First-principles data

Task: estimate the r2SCAN meta-GGA result for the Cu2Zn (0001) surface [P-3m1, no. 164].
Answer: specific surface energy 1.26 J m⁻²

Task: estimate the r2SCAN+rVV10 result for the MgGa2SnAs4 (110) surface [I-42m, no. 121].
Answer: specific surface energy 0.78 J m⁻²

Task: estimate the r2SCAN+rVV10 result for the Cu2Sn (0001) surface [P63/mmc, no. 194] (remark: perhaps lowered by a distortion).
Answer: specific surface energy 0.36 J m⁻²

Q: What does r2SCAN meta-GGA give for the Zn4TeSe3 (102) surface [I-42m, no. 121]?
A: The specific surface energy is 0.38 J m⁻².